DFT results

crystal & symmetry & theory & bulk modulus B$_0$ [GPa] \\
\hline
Ba2OTe & P4/nmm & DFT-r2SCAN & 38 \\
Na$_3$CdF$_6$ & R3 & SevenNet-l3i5 (machine-learned potential) & 38 \\